Computed values

| Crystal | Space group | Case | Functional | Remark | Result |
|---|---|---|---|---|---|
| NiGaAlS₄ | No. 91 | - | r²SCAN+rVV10 | - | V/N 17.4 A^3/atom |
| ZrAu₂AsP | No. 11 | - | r²SCAN+rVV10 | - | E_form -0.59 eV/atom |
| LuTiO3 | Cc | - | r²SCAN+U | - | E_form -3.52 eV/atom |
| CsFeO₂ | No. 15 | - | r²SCAN+U | - | rigidity modulus 10 GPa; elastic modulus 27 GPa |
| MnSO₃ | No. 148 | - | r²SCAN+U | - | maximum local magnetic moment 4.26 μB; μ_0M_s 0.00 T; energy advantage of parallel spin alignment over the best alternative arrangement -11 meV per magnetic atom |
| Li₅N | No. 15 | - | r²SCAN | - | V/N 16.2 A^3/atom |
| Na2TeO3 | P21/c | - | G0W0 with the Bethe-Salpeter equation (from r²SCAN) | - | calculated optical band gap (G0W0-BSE) 4.94 eV; lowest direct excitonic transition energy from G₀W₀ and the Bethe–Salpeter equation 5.01 eV; calculated exciton binding energy E_b accounted for in the optical band gap 0.78 eV |
| CaMgGe₂ | No. 62 | - | r²SCAN | - | E_form -0.48 eV/atom |
| SnGeO | No. 186 | - | r²SCAN+rVV10 | - | magnetic moment per atom 0.00 Bohr magnetons per atom |
| CaBe(CO3)2 | C2/c | - | HSE | - | calculated band gap E_g 6.98 eV |
| Lu₂RuO₅ | No. 19 | - | r²SCAN | the magnetic order is undecided | magnetic moment per atom 0.25 Bohr magnetons per atom |
| CaPtW₃O₁₂ | No. 148 | (0001) slab | r²SCAN | - | VBM depth below vacuum 6.70 eV |